Computed values

compound; system; method; remark; result
fluorinated anatase TiO2 (001) surface (4.7 terminal F/nm²) with 4.7 HF/nm² adsorbed; cell area 1.28 nm²; r2SCAN+rVV10; a rebuilt layer, which a real surface needn't reach; "mean Bader charge of added H bonded to 1 O 0.69 e; average H–O bond length of added H bonded to 1 O 1.008 Å"
Ru(10-10) surface carrying 6.5 adsorbed hydrogen atoms per nm², with no termination before adsorption; cell area 0.92 nm²; r2SCAN+rVV10; "its electronic state is in doubt; r2SCAN+rVV10's magnetism here may be an artefact"; "mean Bader charge of added H bonded to 2 Ru -0.26 e; average H–Ru bond length of added H bonded to 2 Ru 1.802 Å"
hydroxylated α-Al2O3(1-102), with 4.1 terminal OH and 4.1 bridging OH per nm², after adsorbing 0.8 HF per nm²; cell area 1.22 nm²; r2SCAN+rVV10; the starting surface has a lower form; "mean Bader charge of added F bonded to 1 Al -0.88 e; average F–Al bond length of added F bonded to 1 Al 1.750 Å"
Al(100) surface carrying 12.6 adsorbed bromine atoms per nm², with no termination before adsorption; cell area 1.27 nm²; r2SCAN+rVV10; a rebuilt layer, which a real surface needn't reach; "mean Bader charge of added Br bonded to 1 Al -0.79 e; average Br–Al bond length of added Br bonded to 1 Al 2.256 Å"
initially bare GaN(10-10), after adsorbing 4.1 HBr per nm²; 0.99 nm² cell; r2SCAN+rVV10; -; "mean Bader charge of added Br bonded to 1 Ga -0.56 e; average Br–Ga bond length of added Br bonded to 1 Ga 2.323 Å"
Rh(100) surface carrying 0.9 adsorbed iodine atoms per nm², with no termination before adsorption; cell area 1.15 nm²; r2SCAN+rVV10; its electronic state is in doubt; "mean Bader charge of added I bonded to 4 Rh -0.05 e; average I–Rh bond length of added I bonded to 4 Rh 2.693 Å"
ZrN (100) surface, bare before adsorption, with 9.5 × 10¹⁴ Cl atoms/cm² adsorbed; cell area 0.84 nm²; r2SCAN+rVV10; -; "mean Bader charge of added Cl bonded to 1 Zr -0.58 e; average Cl–Zr bond length of added Cl bonded to 1 Zr 2.342 Å"
Ta(110) surface carrying 9.8 adsorbed chlorine atoms per nm², with no termination before adsorption; cell area 0.92 nm²; r2SCAN+rVV10; -; "mean Bader charge of added Cl bonded to 3 Ta -0.67 e; average Cl–Ta bond length of added Cl bonded to 3 Ta 2.567 Å"
Ge(111), with one H on each top Ge atom, after adsorbing 7.2 O per nm²; 1.25 nm² cell; r2SCAN+rVV10; -; "mean Bader atomic charge of added O coordinated to 1 Ge and 1 H -1.20 e; mean d(O–Ge) for added O coordinated to 1 Ge and 1 H 1.797 Å; mean O-H bond length for added O bonded to 1 Ge and 1 H 0.965 Å"
restructured low-cristobalite SiO2(101) carrying NH2, after uptake of 1.2 HCl nm⁻²; cell area 1.63 nm²; r2SCAN+rVV10; the surface is metastable, as it has a lower form; mean Bader charge (added Cl held by hydrogen bonds alone) -0.80 e
4H-SiC(000-1) terminated by one H per top-layer C atom, after adsorption of 12.2 H nm⁻²; cell area 0.98 nm²; r2SCAN+rVV10; "a rebuilt layer, which a real surface needn't reach; on the hexagonally stacked one of this polytype's two terraces"; "mean Bader charge of added H bonded to 1 C -0.01 e; average H–C bond length of added H bonded to 1 C 1.084 Å"